Computed values

At the HSE06 level, Au<sub>2</sub>AgSn<sub>4</sub> (space group R-3m, #166) shows a calculated band gap of 0.0 eV.

According to DD-RSH-CAM, C<sub>10</sub>H<sub>6</sub>N<sub>2</sub>O<sub>4</sub> (space group P-1, #2) (P = 3 GPa) has a calculated band gap of 3.6 eV.

At the GFN1-xTB (tight binding) level, a free-standing 2D crystal of GaB<sub>3</sub>N<sub>2</sub>P<sub>2</sub> (uniaxially strained in-plane by +1%, normal to a shortest lattice vector) shows a calculated band gap of 1.3 eV.

According to HSE06, ordered Ag<sub>2</sub>Te<sub>0.5</sub>S<sub>2.5</sub> (space group I4/m, #87) (P = 5 GPa) has a calculated band gap of 0.0 eV.

At the r2SCAN+SOC level, ordered Ta<sub>0.5</sub>Nb<sub>0.5</sub>Pd<sub>3</sub> (space group P-6m2, #187) (+2% isotropic strain within the (11-20) plane) shows a calculated band gap of 0.0 eV.

At the HSE06 level, CdZnSeTe (space group Cc, #9) shows a calculated band gap of 1.8 eV.

At the vdW-DF-cx level, Rh<sub>3</sub>IrAl<sub>4</sub> (space group P4/mmm, #123) (+2% isotropic strain within the (110) plane) shows a calculated band gap of 0.0 eV.

According to WC, ZrScC<sub>4</sub> (space group P6/mmm, #191) (with the lattice vectors of ZrScB<sub>4</sub>) has a calculated band gap of 0.0 eV.

According to r²SCAN, Y2CoMoO6 (space group R-3) (remark: not the ground state) has a calculated band gap of 0.0 eV.

According to r²SCAN, ilmenite cadmium metastannate (uniaxially strained by -1.2% along [1-100]) has a calculated band gap of 1.8 eV. Measurements on unstrained CdSnO3 (ilmenite, R-3) find a band gap of 3.07 eV.

At the HSE06 level, Cu<sub>3</sub>P<sub>2</sub>O<sub>8</sub> (space group P-1, #2) (remark: not the ground state) shows a calculated band gap of 3.4 eV.

At the WC level, Li<sub>4</sub>SrAs<sub>2</sub> (space group R-3m, #166) shows a calculated band gap of 0.8 eV.

According to HISS, Ni<sub>8</sub>B<sub>3</sub>C (space group P422, #89) (+2.4% isotropic strain within the (110) plane) has a calculated band gap of 0.0 eV.

At the GW (G₀W₀@HSE06) level, KLi<sub>2</sub>LaBi<sub>2</sub> (space group P-3m1, #164) shows a calculated band gap of 1.2 eV.

According to HSE06, Mg<sub>2</sub>In<sub>3</sub>GaO<sub>8</sub> (space group R-3m, #166) has a calculated band gap of 3.6 eV.

According to HSE06, Cd<sub>5</sub>MgSe<sub>4</sub>Te<sub>2</sub> (space group P3m1, #156) has a calculated band gap of 1.1 eV.

According to GW (G₀W₀@r2SCAN), C<sub>5</sub>OsSe<sub>5</sub> (space group C2/c, #15) (with the lattice vectors of C<sub>5</sub>FeSe<sub>5</sub>) has a calculated band gap of 2.0 eV.

According to HLE17, BaAl4S7 (space group C2/c) has a calculated band gap of 3.5 eV.

According to HSE06, Ag<sub>5</sub>SbO<sub>4</sub>S (space group P4/nmm, #129) (with the lattice vectors of Ag<sub>5</sub>SbO<sub>4</sub>Se) has a calculated band gap of 1.0 eV.

According to HSE03, Rh<sub>5</sub>Fe (space group P4/mmm, #123) has a calculated band gap of 0.0 eV.

At the N12-SX level, InGa2BN4 (space group P-4m2) shows a calculated band gap of 2.5 eV.

According to HSE03, Zr<sub>2</sub>PtS<sub>2</sub>Se<sub>4</sub> (space group P3m1, #156) has a calculated band gap of 0.5 eV.

According to r²SCAN, Hf<sub>4</sub>MnRh<sub>3</sub> (space group P4/mmm, #123) has a calculated band gap of 0.0 eV.

At the r2SCAN0 level, arsenic monosulfide (AsS) (space group C2/c, #15) (P = 3 GPa) shows a calculated band gap of 2.5 eV. When AsS (α-realgar, P21/c) at ambient pressure is measured, the band gap is 2.4 eV.

According to GAM, CaTl<sub>2</sub>MoWO<sub>8</sub> (space group R3m, #160) has a calculated band gap of 3.5 eV.

At the LDA level, Nb2TaIrO8 (space group Imm2) shows a calculated band gap of 0.0 eV.

At the HSE06 level, LaFeCuAl5 (space group Imm2) (+2.25% shear strain between [001] and [010]) shows a calculated band gap of 0.0 eV.

At the r²SCAN level, lithium tantalate (LiTaO<sub>3</sub>) (space group R-3c, #167) shows a calculated band gap of 3.8 eV. When LiTaO3 (R3c) is measured, the band gap is 4.7 eV.

At the r2SCAN+rVV10 level, Ti<sub>2</sub>SnS<sub>3</sub>Se<sub>3</sub> (space group P3m1, #156) shows a calculated band gap of 0.0 eV.

According to QSGW, GaBN2 (space group R3m) has a calculated band gap of 4.8 eV.

At the AM05 level, TaCo<sub>3</sub> (space group I4/mmm, #139) shows a calculated band gap of 0.0 eV.

According to HSEsol, Sc<sub>2</sub>YAlN<sub>4</sub> (space group Cm, #8) has a calculated band gap of 1.3 eV.